intact Si-O bond near the interface of m-HfO$_{2}$(001) on amorphous SiO$_{2}$, 0.6 Å into the amorphous SiO2 from interface 1, total charge 0, reaction: Si-O + HF → Si-F + H-O
functional: r2SCAN+rVV10 + transition-state theory with a kT/h prefactor
remark: one path at one site in one model; the bonds that change differ from those named; an end point may not be fully relaxed; the path dips below its end; not checked against measurements
base-10 logarithm of the reverse rate constant (s⁻¹) including zero-point energy at 125 °C: 0.6
base-10 logarithm of the reverse rate constant (s⁻¹) including zero-point energy at 400 °C: 5.9

an N vacancy near the interface of Si3N4 on the polar faces of Al0.25Ga0.75N, 5.8 Å into the Al0.25Ga0.75N from interface 2, the N face, (000-1), of Al0.25Ga0.75N against Si3N4, total charge +2, reaction: H in the N vacancy → the vacancy + H on a nearby anion
functional: HSE06 + transition-state theory with a kT/h prefactor
remark: one path at one site in one model; the products have a lower arrangement; not checked against measurements
base-10 logarithm of the reverse rate constant (s⁻¹) including zero-point energy at 125 °C: 5.2
base-10 logarithm of the reverse rate constant (s⁻¹) including zero-point energy at 400 °C: 8.6

a Ge dangling bond (backed by two Si and one Ge) near the interface of SiO2 on relaxed Si0.5Ge0.5(001), 1.4 Å into the Si0.5Ge0.5 from interface 1, total charge +1, reaction: Ge-H + H on an anion → bare Ge + H2
functional: HSE06 + transition-state theory with a kT/h prefactor
remark: one path at one site in one model; this method missed its lab check
base-10 logarithm of the reverse rate constant (s⁻¹) including zero-point energy at 125 °C: 8.3
base-10 logarithm of the reverse rate constant (s⁻¹) including zero-point energy at 400 °C: 10.4

near-interface V_N, SiO$_{2}$ on the polar faces of Al$_{0.25}$Ga$_{0.75}$N, 5.9 Å into the Al0.25Ga0.75N from interface 2, the N face, (000-1), of Al0.25Ga0.75N against SiO2, total charge +2, reaction: H in the N vacancy → the vacancy + H on a nearby anion
functional: r2SCAN + transition-state theory with a kT/h prefactor
remark: one path at one site in one model; the products have a lower arrangement; not checked against measurements
base-10 logarithm of the reverse rate constant (s⁻¹) including zero-point energy at 125 °C: 6.0
base-10 logarithm of the reverse rate constant (s⁻¹) including zero-point energy at 400 °C: 9.0

O vacancy close to the SiO$_{2}$/Si$_{0.25}$Ge$_{0.75}$(001) interface, with unstrained Si$_{0.25}$Ge$_{0.75}$, 0.1 Å into the Si0.25Ge0.75 from interface 1, total charge 0, reaction: Si-Si + H2 → Si-H + H-Si
functional: RPBE + transition-state theory with a kT/h prefactor
remark: one path at one site in one model; may include a change elsewhere in the stack; not checked against measurements
base-10 logarithm of the reverse rate constant (s⁻¹) including zero-point energy at 125 °C: -8.9
base-10 logarithm of the reverse rate constant (s⁻¹) including zero-point energy at 400 °C: 0.3

near-interfacial V_O in Si$_{0.75}$Ge$_{0.25}$(001)/SiO$_{2}$/HfO$_{2}$ (Si$_{0.75}$Ge$_{0.25}$ pseudomorphic to Si), 2.6 Å into the amorphous SiO2 from interface 1, the upper (001) face of Si0.75Ge0.25 against SiO2, total charge 0, reaction: among the atoms of Si-Si + HF, a step that breaks F-H and forms Hf-O, O-Hf, Si-H and Si-F
functional: r2SCAN + transition-state theory with a kT/h prefactor
remark: one path at one site in one model; a more direct path may be much lower; not checked against measurements
base-10 logarithm of the reverse rate constant (s⁻¹) including zero-point energy at 125 °C: -42.0
base-10 logarithm of the reverse rate constant (s⁻¹) including zero-point energy at 400 °C: -19.3

near-interface Si dangling bond with three Si back-bonds at HfSiO$_{4}$/Si(001), 0.5 Å into the Si from interface 2, the lower (001) face of Si against HfSiO4, total charge 0, reaction: Si• + H2O → Si-OH + H
functional: LC-ωPBE + transition-state theory with a kT/h prefactor
remark: one path at one site in one model; the released atom ends up bonded, not free; an end point may not be fully relaxed; more than one step, with one saddle converged; not checked against measurements
base-10 logarithm of the reverse rate constant (s⁻¹) including zero-point energy at 125 °C: -0.8
base-10 logarithm of the reverse rate constant (s⁻¹) including zero-point energy at 400 °C: 5.0

near-interfacial In DB backed by one O and two P in the Al$_{2}$O$_{3}$/InP(001) heterostructure (In-terminated substrate), 0.5 Å into the InP from interface 1, the upper cation-terminated (001) face of InP against Al2O3, total charge +1, reaction: In-H → bare In + H in a nearby bond
functional: r2SCAN + transition-state theory with a kT/h prefactor
remark: one path at one site in one model; the bonds that change differ from those named; not checked against measurements
base-10 logarithm of the reverse rate constant (s⁻¹) including zero-point energy at 125 °C: 5.0
base-10 logarithm of the reverse rate constant (s⁻¹) including zero-point energy at 400 °C: 8.4

dangling bond of Si3≡C• type near the SiO$_{2}$ interface with both polar faces of 4H-SiC (model 2), 0.8 Å into the 4H-SiC from interface 2, the C face, (000-1), of 4H-SiC against SiO2, total charge 0, reaction: C• + H2 → C-H + H
functional: HSE06 + transition-state theory with a kT/h prefactor
remark: one path at one site in one model; this method missed its lab check
base-10 logarithm of the reverse rate constant (s⁻¹) including zero-point energy at 125 °C: 10.6
base-10 logarithm of the reverse rate constant (s⁻¹) including zero-point energy at 400 °C: 11.7

near-interfacial V_O in an amorphous ZrO$_{2}$/Al$_{2}$O$_{3}$ bilayer, both layers amorphous, 0.6 Å into the amorphous ZrO2 from interface 1, total charge 0, reaction: the O vacancy + H2 → 2 H on its cations
functional: HSE06 + transition-state theory with a kT/h prefactor
remark: one path at one site in one model; the H2 is bound to the site; an end point may not be fully relaxed; more than one step, with one saddle converged; not checked against measurements
base-10 logarithm of the reverse rate constant (s⁻¹) including zero-point energy at 125 °C: -1.7
base-10 logarithm of the reverse rate constant (s⁻¹) including zero-point energy at 400 °C: 4.5

Ga dangling bond back-bonded to three N atoms near the Al$_{2}$O$_{3}$/Al$_{0.25}$Ga$_{0.75}$N(0001) interface, 0.9 Å into the Al0.25Ga0.75N from interface 1, the Ga face, (0001), of Al0.25Ga0.75N against Al2O3, total charge 0, reaction: Ga-H + NH3 → Ga-NH2 + H2
functional: HISS + transition-state theory with a kT/h prefactor
remark: one path at one site in one model; an end point may not be fully relaxed; not checked against measurements
base-10 logarithm of the reverse rate constant (s⁻¹) including zero-point energy at 125 °C: 4.8
base-10 logarithm of the reverse rate constant (s⁻¹) including zero-point energy at 400 °C: 8.4

near-interface In dangling bond back-bonded to two As and two O atoms at Al$_{2}$O$_{3}$ on In-terminated InAs(001), 1.0 Å into the InAs from interface 1, the upper cation-terminated (001) face of InAs against Al2O3, total charge 0, reaction: In• + HF → In-F + H
functional: r2SCAN + transition-state theory with a kT/h prefactor
remark: one path at one site in one model; the released atom ends up bonded, not free; an end point may not be fully relaxed; may include a change elsewhere in the stack; a carrier stays in the bands, so the reacting atoms have another charge; not checked against measurements
base-10 logarithm of the reverse rate constant (s⁻¹) including zero-point energy at 125 °C: 9.5
base-10 logarithm of the reverse rate constant (s⁻¹) including zero-point energy at 400 °C: 11.1

Si dangling bond back-bonded to three O atoms near the SiO$_{2}$/Si(110) interface, 4.3 Å into the amorphous SiO2 from interface 2, total charge 0, reaction: Si-H + HF → Si-F + H2
functional: HSE06 + transition-state theory with a kT/h prefactor
remark: one path at one site in one model; not checked against measurements
base-10 logarithm of the reverse rate constant (s⁻¹) including zero-point energy at 125 °C: -20.5
base-10 logarithm of the reverse rate constant (s⁻¹) including zero-point energy at 400 °C: -6.6

near-interface V_O, SiO$_{2}$ on the polar faces of GaN, 6.1 Å into the amorphous SiO2 from interface 1, the Ga face, (0001), of GaN against SiO2, total charge +1, reaction: Si-H-Si → Si-Si + H on a nearby anion
functional: HSE06 + transition-state theory with a kT/h prefactor
remark: one path at one site in one model; more than one step, with one saddle converged; the products have a lower arrangement; not checked against measurements
base-10 logarithm of the reverse rate constant (s⁻¹) including zero-point energy at 125 °C: 5.6
base-10 logarithm of the reverse rate constant (s⁻¹) including zero-point energy at 400 °C: 8.8

SiO$_{2}$ on biaxially strained Si$_{0.75}$Ge$_{0.25}$(110) (in-plane lattice constant of Si), Si dangling bond (backed by three Si, a centre of the Pb family) near the interface, 0.9 Å into the Si0.75Ge0.25 from interface 1, total charge 0, reaction: Si• + H2S → Si-SH + H
functional: LC-ωPBE + transition-state theory with a kT/h prefactor
remark: one path at one site in one model; the bonds that change differ from those named; the released atom ends up bonded, not free; the products have a lower arrangement; not checked against measurements
base-10 logarithm of the reverse rate constant (s⁻¹) including zero-point energy at 125 °C: 3.1
base-10 logarithm of the reverse rate constant (s⁻¹) including zero-point energy at 400 °C: 7.4

Si dangling bond back-bonded to one Ge, one O and one Si near the interface of HfO$_{2}$/SiO$_{2}$ on Si$_{0.5}$Ge$_{0.5}$(001) pseudomorphically strained to Si, 0.4 Å into the Si0.5Ge0.5 from interface 4, the lower (001) face of Si0.5Ge0.5 against SiO2, total charge 0, reaction: Si-H + H2O → Si-OH + H2
functional: r2SCAN+rVV10 + transition-state theory with a kT/h prefactor
remark: one path at one site in one model; the products have a lower arrangement; not checked against measurements
base-10 logarithm of the reverse rate constant (s⁻¹) including zero-point energy at 125 °C: -4.9
base-10 logarithm of the reverse rate constant (s⁻¹) including zero-point energy at 400 °C: 2.6

arsenic dangling bond backed by one indium and two gallium atoms in the vicinity of the Al$_{2}$O$_{3}$/In$_{0.5}$Ga$_{0.5}$As(110) interface, 1.1 Å into the In0.5Ga0.5As from interface 2, the lower (110) face of In0.5Ga0.5As against Al2O3, total charge -1, reaction: As-H + H in a bond of the channel → bare As + H2
functional: HISS + transition-state theory with a kT/h prefactor
remark: one path at one site in one model; the bonds that change differ from those named; the products have a lower arrangement; not checked against measurements
base-10 logarithm of the reverse rate constant (s⁻¹) including zero-point energy at 125 °C: -7.5
base-10 logarithm of the reverse rate constant (s⁻¹) including zero-point energy at 400 °C: 1.1

an O vacancy near the interface of Al2SiO5 on GaN(0001), 0.8 Å into the amorphous Al2SiO5 from interface 1, the Ga face, (0001), of GaN against Al2SiO5, total charge 0, reaction: the O vacancy + H2 → 2 H on its cations
functional: r2SCAN+rVV10 + transition-state theory with a kT/h prefactor
remark: one path at one site in one model; not checked against measurements
base-10 logarithm of the reverse rate constant (s⁻¹) including zero-point energy at 125 °C: -1.0
base-10 logarithm of the reverse rate constant (s⁻¹) including zero-point energy at 400 °C: 4.9

near-interfacial V_O in an amorphous Y$_{2}$O$_{3}$/SiO$_{2}$ bilayer, both layers amorphous, 0.7 Å into the amorphous Y2O3 from interface 1, total charge 0, reaction: the O vacancy + H2 → 2 H on its cations
functional: r2SCAN+rVV10 + transition-state theory with a kT/h prefactor
remark: one path at one site in one model; the H2 is bound to the site; not checked against measurements
base-10 logarithm of the reverse rate constant (s⁻¹) including zero-point energy at 125 °C: -2.1
base-10 logarithm of the reverse rate constant (s⁻¹) including zero-point energy at 400 °C: 4.3